Calculated properties

r2SCANh run on MnZnF4 (space group P-1) (remark: not the ground state; doubtful: it includes the strain energy of another functional's geometry) finished: ΔE vs. Pnc2 order = 1.159 meV/atom